Computed values

D023 ZrAl3, (100) surface, 10.0 Å film | r2SCAN | work function: 4.35 eV; vs experiment: ZrAl3 (phase not stated): work function = 3.31 eV (1400 K, approximate)
SnSeTe, sheet | PW91 (remark: doubtful) | work function: 4.99 eV
AuCuSn2 (space group Imm2), (010) surface, 10.7 Å film | PBE | work function: 4.42 eV
ordered Hf0.5Zr0.5Si, (001) slab, about 12 Å thick (on the ordered crystal's own axes), with Ti for the outermost Zr | PBEsol | work function: 3.50 eV
Nb2V2CN3 (space group Cm), (010) surface, 6.1 Å film | PBE | work function: 3.83 eV
IrCuAl2, (110) slab, about 8 Å thick, with Ta for the outermost Al | rSCAN | work function: 4.42 eV
GeSb2Te4 (space group R3m), two-dimensional structure, 2 layers | rev-vdW-DF2 (remark: doubtful) | work function: 5.29 eV
rock-salt InAs (space group Fm-3m), (001) surface, 8.5 Å film | PW91 | work function: 4.68 eV; vs experiment: InAs (zincblende, F-43m): work function = 4.55 eV